Calculated properties

1. Cl loss from SiCl3N(C(CH3)(NCH3))(CH3)* to give SiCl2N(C(CH3)(NCH3))(CH3)* + Cl* on the Ni/Si-terminated (111) facet of NiSi: RPBE//rev-vdW-DF2 (remark: a lower, chelated state may have been missed; the reactant is unbound in this method, so this means little) activation barrier from the adsorbed reactant 0.69 eV
2. SiHBr3* → SiBr3* + H* on the Si-terminated TaSi2(10-12) surface: RPBE//rev-vdW-DF2 (remark: the saddle is mainly another motion than the bond's breaking; the reactant is unbound in this method, so this means little) activation barrier from the adsorbed reactant 0.18 eV